- ordered Al2.5In0.5NP2 (Pm, #6): MACE-MPA-0 (machine-learned potential) formation energy from the elements -0.60 eV/atom
- BaGa3Au2 (P-3m1): PBEsol formation energy from the elements -0.46 eV/atom
- ThRhGa (P-62m, #189): LDA (remark: doubtful: it includes the strain energy of another functional's geometry) formation energy from the elements -0.89 eV/atom
- BNbS4 (I41/amd, #141): LDA (remark: doubtful: it includes the strain energy of another functional's geometry) formation energy from the elements -0.76 eV/atom